Calculated properties

Dy₃Rb₃TeS₈ (R3̄m) by r2SCAN+rVV10 (remark: 4f levels left out) -> energy above hull (E_hull) 14 meV/atom, ρ_calc 4.41 g/cc, DFT+SOC formation energy -1.734 eV atom⁻¹
MoZr₅ (P4/mmm) by DFT-r2SCAN -> Zr 4d contribution to N(EF) in states per eV per Zr atom 1.25, Mo 4d contribution to N(EF) in states per eV per Mo atom 1.51